r2SCAN+rVV10 run on 4-atom Mn cluster on TiN(111) capped by 1 ML O occupying the N sites of the following layer, minimum-energy piled-up or vertical arrangement (remark: an idealized termination) finished: shortest Mn-Mn bond length in the cluster = 2.68 Å, distance to the nearest surface O atom = 2.06 Å, cluster charge by Bader (QTAIM) partitioning = 2.91 e, cluster net spin magnetic moment from Hirshfeld analysis = 10.7 μ_B, adhesion energy relative to the free cluster frozen in its supported geometry (positive = bound) = 6.74 eV
r2SCAN+rVV10 run on bare α-quartz SiO₂(0001), closed by siloxane bridges, band of the antisymmetric C-H stretch of CH3 bonded to Si (6 modes per cell) at the reacting site after the step SiMe3(NMe2) → SiMe3* + NMe2*, cell covering 1.4 square nanometres (remark: not checked against measurements; the product may have lower forms) finished: infrared band strength per cell for out-of-plane polarisation = 19 km/mol
r²SCAN run on MgZnO₂:Ce (space group Pmc2₁) with Ce substituting 6.25% of Zn, [Ce_Zn] = 1.3×10²¹ cm⁻³, ordered alloy, periodically repeated neutral dopants, lattice constants fixed at the undoped r2SCAN values, no SOC (remark: the same calculation in HSE06 missed its lab check; dopant states pin the Fermi level, so the carrier count is an estimate) finished: a-axis optical effective mass of the pure host with the Fermi level rigidly shifted to give the same electron density = 0.479 m_e, m_opt,b of the pristine host under rigid-band electron doping to the same carrier concentration = 0.498 m_e, conductivity effective mass along c (pristine host, rigid-band model, same electron density) = 0.488 m_e
HSE06 on r2SCAN+rVV10 geometries run on a bilayer of SnSSe (Se-Sn-S from the bottom) on HfSe2 in AbC AbC stacking, sites lettered from the bottom, anions in capitals, strained to a common lattice (remark: not checked against measurements) finished: valence-band maximum (VBM) at Γ vs. vacuum above the slab = -6.416 eV, layer-projected weight of the valence band maximum (VBM) on layer 1 from the bottom = 99 %, layer-projected weight of the valence band maximum (VBM) on layer 2 from the bottom = 1 %, CBM energy at the M point referenced to the top-surface vacuum level = -5.293 eV, share of the CBM partial charge density in layer 1 from the bottom = 55 %, share of the CBM partial charge density in layer 2 from the bottom = 46 %
optB88-vdW on rev-vdW-DF2 geometries run on clean Co(0001), ordered monolayer of the carboxylic acid C7HF5O2 (R-COOH → RCOO* + ½ H2, R = pentafluorophenyl), 2.72 molecules/nm², 1 per cell (remark: not checked against measurements; noisy by about 0.05 eV) finished: work function of the bare surface = 5.23 eV
r²SCAN run on amorphous oxide of Ga and Zn in the atomic ratio 1:1, H atom (neighbours Zn at 1.65 Å (which has 3 O), Ga at 1.78 Å (4 O); nearest O at 2.52 and 2.53 Å) at an O vacancy holding one H (charge +1; as H on metal; the missing O was bonded to 1 Ga and 2 Zn; nearest metals Zn at 2.0 Å, Ga at 2.1 Å, Zn at 2.3 Å, Ga at 2.9 Å and Ga at 3.2 Å) (remark: such values missed their lab check, which had only other elements; a learned potential made the glass) finished: C_Q (e²qQ/h) of ²H = 0.064 MHz, asymmetry parameter of the nuclear quadrupole interaction = 0.32
LDA on r2SCAN+rVV10 geometries run on wurtzite-structured Al₀.₇₅Y₀.₂₅N(0001) thin film with cobalt (0001) top and bottom electrodes shorted together, ordered-alloy slab of 8 cation planes, minority cations forming zigzag chains, hcp Co strained to be commensurate with the slab, abrupt single-domain approximation (remark: not checked against measurements) finished: electric field in the film perpendicular to the interfaces (positive in the polarisation direction) = 1.3 MV/cm
HSE06 ΔSCF on r2SCAN+rVV10 geometries run on (001)-oriented anatase TiO₂ after surface hydroxylation (4.7 × 10¹⁴ terminal OH groups/cm²), surface O atom (bonded to H and Ti, and to Hf of the adsorbate; 0.3 Å above the adsorbate-free surface's top heavy atom) beside intact adsorbed HfF4, adsorbate coverage of 0.78 per nm² (remark: its lab check passed, but had no case like this; the real surface's full reconstruction is left out) finished: O 1s core-level binding energy (CLBE, from the surface's pre-adsorption vacuum level, aligned to one measured peak) = 537.43 eV, XPS chemical shift of O 1s from the substrate component = 1.67 eV
RPBE run on Cl substituting for Cu at the metastable form of the coincidence interface of Al-terminated θ-CuAl₂(001) with Ta-terminated WC-type TaN(0001), one impurity atom per 1.08 nm², near-coincidence match of 3:15 surface cells, in-plane rotation 15°, misfit accommodated by straining TaN 0.1% and -3.7% (remark: the same calculation in r2SCAN missed its lab check; an idealized interface, with no sites tried inside the TaN; the clean interface may be only metastable; may depend strongly on the coverage; the fracture surfaces are metastable; the conductor would break within itself first) finished: change in Griffith work of interfacial separation per solute atom (Rice-Wang, negative if embrittling), solute on the CuAl₂ fracture surface = -3.12 eV
rev-vdW-DF2 run on bare Nb(110), ordered monolayer of the amine C12H27N (R-NH2 → RNH2*, R = dodecyl), 3.72 molecules per nm², 2 per cell (remark: not checked against measurements) finished: per-molecule reaction energy ΔE_r (from the uncoated surface and gaseous reactant, ΔE_r < 0 favorable) = -1.90 eV, ΔE_rxn per unit area (vs uncoated surface + gas, negative if exothermic) = -7.1 eV/nm², work function of the bare surface = 4.68 eV
HSE06 (relaxed in HSE06) run on H_i in a-In-Sc-O (In:Sc = 5:1), site mean (remark: a learned potential made the glass; not checked against measurements; the RPA puts such levels lower in energy; some of its traps are shallow in r2SCAN, and may ionise in a larger cell) finished: (+1/-1) CTL below the CBM = -0.74 eV, thermodynamic transition level ε(+1/-1) measured downwards from the CBM, after any downhill hop in each charge state = -0.76 eV
r2SCAN+rVV10//rev-vdW-DF2 run on reaction Ru(acac)3* → Ru(CH3C(O)CC(CH3)O)(acac)2* + H* on Al-terminated RuAl(100) precovered with 4.3 C2H5 per nm², 1.61 nm² cell, acac: acetylacetonate (remark: the same calculation in rev-vdW-DF2 missed its lab check on clean surfaces' barriers) finished: activation barrier relative to the adsorbed reactant = 2.41 eV, apparent activation energy relative to the gas-phase reactant = 1.43 eV, change in apparent activation energy relative to the clean surface, both measured from the gas phase = 2.53 eV
B3LYP-D4/C-PCM run on the second transition state in the aqueous cleavage of the Si-Si bond of SiH3-SiH3 (a cluster model of silicon) by HF, 2 further explicit waters, etchant at 1 mol/L, associative path; at this point: Si-Si breaks and H transfer finished: d(Si–Si) for the bond to the leaving group = 2.694 Å, magnitude of the imaginary frequency ν‡ = 129 1/cm
HSE run on HfZrO4 (space group Pc), Mg on Hf's site next to W on Hf's site, an ordered alloy, in its lowest form at each charge (remark: the supercell may bias an open shell's anisotropy; not checked against measurements) finished: ΔE^f (q = -1, E_F = E_v, hydrostatic, ΔV/V_0 = -1.5%) = -66 meV, ΔE^f (q = -1, E_F = E_v, hydrostatic, ΔV/V_0 = +1.5%) = 55 meV, change in defect formation energy at -2% biaxial strain in the (001) plane for charge state -1, with the Fermi level at the VBM = -195 meV, formation energy relative to the unstrained crystal at -1% strain under [100] uniaxial stress, charge -1, Fermi energy at the valence band edge = -39 meV, formation energy relative to the unstrained crystal at +1% strain under [100] uniaxial stress, charge -1, Fermi energy at the valence band edge = 25 meV
RPBE ΔSCF on r2SCAN+rVV10 geometries run on bare cubic TaN(100), distorted, C atom (bonded to H, 2 C and Mg; one of 4 alike) of intact adsorbed MgCp2, coverage 0.65 per nm² (remark: not checked against measurements; the thin slab distorts; the surface is metastable, as it has a lower form; partly dissociated, with a bond stretched by over 18%; the slab is probably too thin, so it may be 0.4 eV off) finished: core-level C 1s binding-energy shift (relative to C bonded to H, 2 C and Mg in gaseous MgCp2, after adding the adsorbate-free surface's work function) = -1.58 eV
HSE run on α-Ga2O3 (space group R-3c), interstitial Pt finished: shortest Pt–O bond length, q = +2 = 1.99 Å, shortest Pt–O bond length, q = 0 = 1.93 Å